Simulation summary

- the aqueous equilibrium [Ni(H2O)6]²⁺ + C3H3N2⁻ ⇌ [Ni(C3H4N2)(OH)(H2O)4]⁺ + H2O, ligand, in any protonation state: imidazole: PBE0-D3(BJ)/SMD//B3LYP-D4 with no outer waters (remark: the same calculation in ωB97M-V/SMD missed its lab check; the method's mean absolute error on like measurements is 8.8 log units) log stability constant (log₁₀ K) at 25 °C 11.3
- amorphous In-Ga-Zn-O (In:Ga:Zn = 2:2:1), Ga atom (bonded to 4 O; 3.27 Å from the defect) at interstitial H (charge +1; as a hydroxyl; nearest metals Ga at 2.4 Å, In at 2.6 Å, In at 2.7 Å, In at 3.0 Å and Ga at 3.3 Å): r²SCAN (remark: such values missed their lab check; a learned potential made the glass; includes a lasting rearrangement of the glass) ⁷¹Ga quadrupole coupling constant (C_Q) 14.5 MHz, ηQ 0.81
- M-phase (P21/c) ZrO2 (100) film with 6 layers of metal ions and vacuum on both sides, 1 HF adsorbed on each surface per 28 Å² cell: r²SCAN+rVV10 (remark: not checked against measurements) distance between cation planes 1 and 2, counting inward from the surface (average of top and bottom faces) 2.271 Å, distance between cation planes 2 and 3, counting inward from the surface (average of top and bottom faces) 2.804 Å, distance between cation planes 3 and 4, counting inward from the surface (average of top and bottom faces) 2.259 Å
- amorphous In-Zn oxide (In:Zn = 1:2), O atom (bonded to 4 In; 3.32 Å from the defect) at an O vacancy (charge +2; the missing O was bonded to 3 In and 1 Zn; nearest metals In at 2.3 Å, Zn at 2.5 Å, In at 2.7 Å, In at 3.2 Å and In at 3.3 Å): r²SCAN (remark: such values missed their lab check; a learned potential made the glass) oxygen-17 quadrupolar coupling C_Q 4.00 MHz, ηQ 0.51
- electron ionization of gaseous SnH3(NH2) with neutral loss of SnH3 to leave NH2⁺ and 2 free electrons: CCSD(T)//ωB97X-D3(BJ) (remark: not checked against measurements) thermodynamic threshold energy at 0 K 14.28 eV
- Al (Fm-3m), (301) surface, unreconstructed, vicinal to (100): RPBE on rescaled PBEsol geometries (remark: not checked against measurements) surface formation energy 0.9 J/m2; vs experimental value: Al (Fm-3m): mean surface energy 1.14 J/m² (in ultra high vacuum or helium)
- an O vacancy near the interface of Al2O3 on Al0.25Ga0.75N(0001), 1.7 Å into the amorphous Al2O3 from interface 2, the N face, (000-1), of Al0.25Ga0.75N against Al2O3, at a site bonded to 3 Al, Fermi level at the VBM of Al0.25Ga0.75N, against O2 molecules: r²SCAN (remark: one site in one model; a lower structure may be missing; not checked against measurements) formation energy of the defect with charge q = +2 2.60 eV
- hydroxylated (010) face of beta-Ga2O3 bearing 5.8 terminal and 5.8 bridging OH groups per square nanometer, O atom (in GaHO; bonded to H and Ga) of the adsorbed product of the step (O)2GaEt* + H2O → (O)2Ga(OH)* + C2H6 (earlier: GaEt3 binds at O-H and loses Et as C2H6, then the grafted group loses Et as C2H6 to another O-H), adsorption density 0.73 nm⁻²: r²SCAN+rVV10 (remark: the product may have lower forms) oxygen–hydrogen bond length 0.96 Å, oxygen–gallium bond length 1.80 Å, z − z(top heavy atom of the adsorbate-free surface) 1.4 Å